Simulation summary

lone O ad-atom on Au(100) by r2SCAN+rVV10 -> shortest distance to an Au atom at the transition state of the lowest-barrier hop 2.05 angstrom, transition-state height above the clean surface's topmost atom, for the lowest-barrier hop 1.16 angstrom, Bader charge at the saddle point of the lowest-barrier hop -0.80 e, adatom spin moment magnitude (Hirshfeld) at the lowest-barrier hopping saddle point 0.00 μ_B